| Compound | System | Theory | Remark | Stable charge state at the a-InGaZnO₄ VBM [e] | Stable charge state at the CBM of amorphous InGaZnO₄ [e] |
|---|---|---|---|---|---|
| an O vacancy with added F near the interface of amorphous SiO2 on amorphous InGaZnO4 (model 2) | 1.7 Å into the amorphous SiO2 from interface 1 | HISS | one site in one model; shallow levels aren't counted; a nearby site is lower; a lower state of another sort isn't counted; includes a wider rearrangement of the stack | 1 | -1 |
| an O vacancy with added H near the interface of amorphous Al2O3 on amorphous InGaZnO4 | 6.6 Å into the amorphous InGaZnO4 from interface 2 | hybrid DFT (HSE06) | one site in one model; shallow levels aren't counted; the passivant doesn't stay bonded at the defect; includes a wider rearrangement of the stack | 3 | 1 |